{"compound": "sulfur atom replacing aluminum at the Σ3 [1-10](112) symmetric tilt grain boundary in NiAl of CsCl type", "system": "Al-site substitution at the site of greatest compression, GB area per solute 0.80 nm²", "method": "r2SCAN meta-GGA", "remark": "not checked against measurements", "segregation energy from a substitutional site in bulk NiAl (negative if bound) [eV]": -0.11}